At the PBEsol level, AlN [P63mc] (wurtzite structure, under a constant hydrostatic pressure of 8 GPa, in tension along [0001], other stresses relaxed, stress and strain counted from the hydrostatic state) (remark: not checked against measurements) shows an ideal tensile strength (first peak of the true stress) of 51.3 GPa and an engineering tensile strain at the peak stress of 18.8 %.
According to RPBE, tungsten [No. 229] (relaxed [100] tensile loading at a fixed hydrostatic pressure of −2 GPa, stress and strain measured from equilibrium at that pressure) (remark: not checked against measurements) has an ideal tensile strength (first peak of the true stress) of 27.1 GPa and an engineering tensile strain at the peak stress of 15 %.
At the RPBE level, molybdenum [No. 229] (relaxed [111] tensile loading at a fixed hydrostatic pressure of −2 GPa, stress and strain measured from equilibrium at that pressure) (remark: not checked against measurements; in r2SCAN an instability sets in before the peak) shows an ideal tensile strength (first peak of the true stress) of 27.9 GPa and an engineering tensile strain at the peak stress of 22.5 %.
According to PBEsol, Pb substituting for Cu at the Σ5 (310)[001] symmetric tilt grain boundary in fcc Cu (one Pb atom per 0.20 nm² of boundary, pulled along its normal at 0 K with the lateral lattice held, 40-site bicrystal 3.6 Å across at its narrowest with boundaries 12 Å apart) (remark: not checked against measurements; usually a few % past an instability) has an ideal tensile strength (the highest normal stress) of 12.9 GPa.
According to r2SCAN, ruthenium metal [No. 225] ([111] tensile deformation with full transverse and shear relaxation) (remark: this method missed its lab check; in r2SCAN an instability sets in before the peak) has an ideal tensile strength (first peak of the true stress) of 52.0 GPa and a ratio of the ideal strength to the Young's modulus of 0.085.
According to r2SCAN, an ordered alloy formed by replacing 1 out of every 16 Ge atoms with B in germanium [No. 227] (cell formula Ge₁₅B, SG F4̄3m, charge 0, tensile axis [111], other σij = 0) (remark: not checked against measurements; earlier instabilities weren't tested) has an ideal tensile strength (first peak of the true stress) of 14.6 GPa, an engineering tensile strain at the peak stress of 15 % and a change in the ideal tensile strength from the pure host's of 0.4 %.
At the r2SCAN level, an ordered alloy formed by replacing 1 out of every 8 N atoms with Si in gallium(III) nitride [No. 186] (wurtzite phase, neutral Ga₈N₇Si cell with P3m1 symmetry, under uniaxial tensile stress in the [0001] direction) (remark: not checked against measurements; earlier instabilities weren't tested) shows an ideal tensile strength (first peak of the true stress) of 21.7 GPa, an engineering tensile strain at the peak stress of 9.6 % and a change in the ideal tensile strength from the pure host's of -37.3 %.
According to PBEsol, ruthenium aluminide [No. 221] ([111] tensile deformation with full transverse and shear relaxation) (remark: the same calculation in r2SCAN missed its lab check; in r2SCAN an instability sets in before the peak) has an ideal tensile strength (first peak of the true stress) of 24.3 GPa.